r²SCAN gives In2Mg2Ba (I4/mmm, tetragonal) an E_form of -0.42 eV/atom.
r²SCAN predicts that the 119Sn Mössbauer spectrum of Sc2Pd4Sn3 (P-3m1) has an average isomer shift relative to CaSnO3 or SnO2 of 1.84 mm/s.
r²SCAN gives AuRhY2C (P4/mmm, tetragonal) a mean atoms-in-molecules (AIM) basin volume for Y of 15.0 Å3, a mean atoms-in-molecules (AIM) basin volume for Rh of 21.9 Å3, a mean atoms-in-molecules (AIM) basin volume for Au of 31.3 Å3 and a mean atoms-in-molecules (AIM) basin volume for C of 12.6 Å3.
r²SCAN gives BiAlNi2Hf2 (I-42d, tetragonal) a theoretical bandgap energy of 0.55 eV.
r2SCAN+U predicts that UP2O7 (P1, triclinic) has a me* (DOS) of 11 m_e, a NC (300 K) of 9.1e+20 cm^-3, an energy offset of the next same-spin conduction band of 0.00 eV, an opposite-spin CB edge relative to the overall CB minimum of 0.06 eV, a m*_DOS,h of 13 m_e and a hole effective density of states (Nv) at 300 K of 1.1e+21 cm^-3.
r²SCAN gives W3Ti (P4/mmm, tetragonal) an ε2^inter(3 eV) of 18 and an ε2^inter(5 eV) of 18.
r²SCAN gives VAsO4 (P21/c) a closest As–O contact distance of 1.66 Å and a closest V–O contact distance of 1.84 Å.
r2SCAN+rVV10 gives YB (Cmcm, orthorhombic) an Y 4d PDOS at EF (states/eV/Y atom) of 0.88 and a B 2p PDOS at EF (states/eV/B atom) of 0.23.
r²SCAN predicts that AgAsOSe (P2_1, monoclinic) has an average Ag Bader charge of 0.33 e, an average As Bader charge of 1.42 e, an average O Bader charge of -1.22 e and an average Se Bader charge of -0.53 e.
r²SCAN gives PaEuN2 (R-3m, rhombohedral) an E_form of -1.68 eV/atom.
r²SCAN gives Zn2Ag4Sr (I4/mmm, tetragonal) a plasma frequency of 5.44 eV, a root mean square (RMS) electron velocity on the Fermi surface of 7.94 ×10⁵ m/s, a bulk resistivity × electron mean free path of 14.5 ×10⁻¹⁶ Ω m², a minimum plasma energy ħω_p of 5.33 eV, a largest principal plasma frequency of 5.66 eV and a ρ0λ along the best axis of 13.8 ×10⁻¹⁶ Ω m².
r2SCAN+rVV10 predicts that CuAgLi2Br4 (Pmn2_1, orthorhombic) has a mean atoms-in-molecules (AIM) basin volume for Li of 3.8 Å3, a mean atoms-in-molecules (AIM) basin volume for Ag of 24.3 Å3, a mean atoms-in-molecules (AIM) basin volume for Cu of 15.9 Å3 and a mean atoms-in-molecules (AIM) basin volume for Br of 38.0 Å3.
r²SCAN gives WLiKO4 (Cc, monoclinic) a closest W–O contact distance of 1.78 Å, a closest Li–O contact distance of 1.90 Å and a closest K–O contact distance of 2.74 Å.
r²SCAN gives MgSr2H6 (P-3m1, trigonal) an elastic stiffness C11 of 100 GPa, an elastic stiffness C12 of 14.7 GPa, an elastic stiffness C13 of 24.5 GPa, an elastic stiffness C33 of 93.4 GPa, an elastic stiffness C44 of 40.7 GPa and an elastic stiffness C14 of -8.2 GPa.
r²SCAN gives queitite (Pb4Zn2Si3O15S) a closest S–O contact distance of 1.46 Å, a closest Si–O contact distance of 1.61 Å, a closest Zn–O contact distance of 1.92 Å and a closest Pb–O contact distance of 2.30 Å.
r2SCAN shifted to the HSE06 gap gives Al4Sc2Ba6O15 (P2/c, monoclinic) a photon energy at which the direct absorption coefficient reaches 1 μm⁻¹ of 5.64 eV, a theoretical absorption edge offset above Eg of 0.27 eV, a photon energy at which the direct absorption coefficient reaches 10 μm⁻¹ of 6.27 eV, a coefficient of direct absorption for 589 nm light of 0.00 per μm and an ideal solar cell efficiency for a 0.5 μm thick absorber with direct absorption only of 0.0 %.